G0W0@ωB97X-D3(BJ)//ωB97X-D3(BJ) gives gaseous IrFCl (name: chlorofluoroiridium) (remark: not checked against measurements) a BE of occupied level 7 (levels counted from the highest, degeneracies grouped) of 13.2 eV, a BE of occupied level 8 (levels counted from the highest, degeneracies grouped) of 13.8 eV, a BE of occupied level 9 (levels counted from the highest, degeneracies grouped) of 13.9 eV, a BE of occupied level 10 (levels counted from the highest, degeneracies grouped) of 14.6 eV, a BE of occupied level 11 (levels counted from the highest, degeneracies grouped) of 15.9 eV and a BE of occupied level 12 (levels counted from the highest, degeneracies grouped) of 16.6 eV.